Calculated properties

Crystal; Symmetry; Theory; Remark; ΔH_mix relative to RhPt2Cu5 (I4/mmm) and RhPt2Ni5 (I4/mmm) [meV/atom]
RhPt2Cu4Ni; I4/mmm, No. 139; HSE06; doubtful: it includes the strain energy of another functional's geometry; 108.3